First-principles data

Crystal; Space group; Theory; Remark; Result
MgCoFeO4; P4122; r²SCAN+U; -; theoretical E_gap 2.41 eV
hexagonal CuS (0001) on top of cubic CdTe (110); -; r²SCAN+rVV10; this method failed a lab check: work of separation; work of separation (WoS) 0.30 J m⁻²